| compound | symmetry | system | method | remark | result |
|---|---|---|---|---|---|
| tetragonal ordered Si0.5Ge0.5 | No. 115 | substitutional carbon impurity at the germanium site (CGe) (next to 2 Ge and 2 Si), site fraction 1/32 | DFT-LDA | doubtful: it includes the strain energy of another functional's geometry | substitutional energy 1.70 eV |
| alpha-cadmium diphosphide | - | substitutional tellurium impurity at the phosphorus site (TeP) (site 2 of 2), site fraction 1/16 | r2SCAN+SOC | - | substitutional energy 1.50 eV |
| orthorhombic Pb3S2Se | No. 71 | (010) facet, 12.0 Å thick | SG4 | doubtful: it includes the strain energy of another functional's geometry | surface energy σ 0.18 J/m^2 |
| TiPt2SSe5 | P3m1 | I substituting for S, 1 in 4 | r2SCAN+D3(BJ) | - | substitutional energy 0.79 eV |
| rhombohedral PdAuBi6 | No. 148 | - | DFT (r2SCAN) | - | average volume per atom 28.3 Å^3/atom |
| monoclinic ordered In0.25Al0.75As0.5Sb0.5 | No. 8 | - | N12 | - | E_form -0.10 eV/atom |
| orthorhombic IrRh | No. 59 | (001) facet, 10.8 Å thick | DFT (PBEsol) | - | DOS within ~0.2 eV of E_F 1.262 states/eV per atom |
| tetragonal La2Ni2O5 | No. 84 | - | TM | doubtful | directionally averaged hole effective mass (harmonic mean) 7.812 m0 |
| tetragonal BeZnTe2 | No. 115 | neutral zinc vacancy (VZn), 32-atom host supercell | r2SCAN+D3(BJ) | doubtful: the moment doesn't fit the electron count, so bands are partly filled on this k-mesh | calculated widest gap in the density of states around E_F 1.921 eV; calculated HOMO-LUMO energy gap ΔE_HL 0.000 eV |
| trigonal ordered In0.5Ga0.5Te | No. 156 | 2D slab, layer count 2 | PBEsol+D3 | doubtful | CBM depth below vacuum 3.87 eV |
| Co2SnGe | P21/c | - | DFT (PBEsol) | - | θ_D from the mean sound velocity 363.1 K |
| rhombohedral La8As5S3 | No. 166 | neutral native lanthanum interstitial (La_i), 32-atom host supercell | r2SCAN+D3(BJ)-ATM+SOC | - | DOS within ~0.4 eV of E_F 0.402 states/eV per atom |
| monoclinic Au2ClF3 | No. 5 | - | rVV10 | - | density 7.554 g/cm^3; average nearest-neighbor distance 2.181 Å; average distance between F and its 2 nearest neighbours 2.149 Å; average distance between Cl and its 2 nearest neighbours 2.389 Å |
| Co2Pt2NiAl | - | (010) film, about 7 Å thick (on the ordered crystal's own axes), with Cu for the outermost Al | hybrid DFT (HSE06) | - | calculated E_g 0.00 eV |
| trigonal ordered Mg0.125Cd0.125Zn0.75O | No. 156 | neutral oxygen vacancy (VO) (site 4 of 4), 32-atom host supercell | DFT (r2SCAN) | - | mean outward NN displacement Δr around the defect -0.156 Å; largest host-atom relaxation distance 0.489 Å |
| Mn2FeCo | - | slab cut parallel to the (11-20) plane, ca. 7 Å thick | DFT (PBEsol) | doubtful | vacuum work function 4.14 eV |
| monoclinic Al4N3P | No. 6 | - | DFT (r2SCAN) | - | average volume per atom 12.4 Å^3/atom |
| monoclinic ordered CdTe0.125Se0.5S0.375 | No. 8 | - | SevenNet-l3i5 (machine-learned potential) | - | transverse elastic wave velocity in the polycrystal 1.648 km/s; θ_D from the mean sound velocity 179.5 K |
| TiNi2Al3 | P4/mmm | Ta substituting for Ti, 1 in 4 | DFT (PBEsol) | - | a 2.844 Å; unit-cell edge length c 9.704 Å; ⟨d⟩ from the doped site to its 12 NNs 2.826 Å; change in cell volume per atom 0.215 % |
| orthorhombic ordered In0.8Ga0.2P0.8Sb0.2 | No. 44 | - | hybrid DFT (HSE06) | - | electron effective mass m* 0.08 m0 |
| monoclinic Ca3Ir2Si4 | No. 12 | substitutional tantalum impurity at the calcium site (TaCa) (8-fold site), site fraction 1/9 | DFT (r2SCAN) | - | ⟨d⟩ from the doped site to its 8 NNs 2.748 Å; change in cell volume per atom -1.161 % |
| rhombohedral Ni2FeTaO6 | No. 146 | substitutional sulfur impurity at the oxygen site (SO) (site 1 of 2), site fraction 1/24 | r2SCAN+rVV10 | - | net spin magnetic moment per cell 20 Bohr magnetons; maximum local spin moment 3.954 Bohr magnetons |
| triclinic Y3Sc3SiSe3S2 | No. 1 | - | DFT (r2SCAN) | - | average volume per atom 21.5 Å^3/atom |
| rhombohedral ordered Mg0.75Hg0.25Te0.25Se0.75 | No. 160 | - | DFT (r2SCAN) | - | electron effective mass m* 0.16 m0 |